Simulation summary

When an In atom (bonded to 6 O; 3.78 Å from the defect) at an O vacancy holding one H (charge -1; as H on metal; the missing O was bonded to 2 In and 2 Zn; nearest metals Zn at 1.9 Å, In at 2.1 Å, Zn at 2.4 Å, In at 2.5 Å and Zn at 2.9 Å) in amorphous In-Zn oxide (In:Zn = 1:2) is calculated with r2SCAN (remark: not checked against measurements; a learned potential made the glass; it may ionize in a larger cell; metals trap two of the electrons, and in HSE06 such forms are almost never as stable as charge +1; includes a lasting rearrangement of the glass; without the cell's charged background, about 0.2 eV higher per unit of positive charge; with the core hole its sign may differ), the initial-state In 1s core-level binding energy shift relative to the In average in the defect-free film is -0.09 eV and the change in the atom's initial-state In 1s binding energy on introducing the defect is 0.04 eV.
We ran r2SCAN on an In atom (bonded to 4 O; 3.90 Å from the defect) at an O vacancy holding two H (charge 0; as two H on metals; the missing O was bonded to 3 In; nearest metals In at 1.9 Å, In at 2.3 Å, In at 2.4 Å, Zn at 3.2 Å and Zn at 3.3 Å) in amorphous indium-zinc oxide (1:1 In:Zn) (remark: not checked against measurements; a learned potential made the glass; includes a lasting rearrangement of the glass; with the core hole its sign may differ) and found that its initial-state In 1s core-level binding energy shift relative to the In average in the defect-free film is 0.32 eV and its change in the atom's initial-state In 1s binding energy on introducing the defect is -0.16 eV.